trigonal Cd5ZnSe3Te3 (space group P3m1), P_Te defect (site 2 of 3), 1 of 9 replaced; LDA (remark: doubtful: it includes the strain energy of another functional's geometry); substitution energy: 1.2 eV